DFT-r2SCAN gives an O atom (bonded to 3 In; to 4 In without the defect; 2.58 Å from the defect) at an O vacancy holding one H (charge -1; as H on metal; the missing O was bonded to 3 In and 1 Ga; nearest metals Zn at 1.4 Å, In at 1.8 Å, In at 2.3 Å, Ga at 3.0 Å and Ga at 3.5 Å) in low-density amorphous InGaZnO4 (5.53 g/cm³) (remark: such values missed their lab check; a learned potential made the glass; metals trap two of the electrons, and in HSE06 such forms are almost never as stable as charge +1; includes a lasting rearrangement of the glass) a C_Q(¹⁷O) of 5.07 MHz and an asymmetry parameter η of the electric field gradient tensor of 0.86.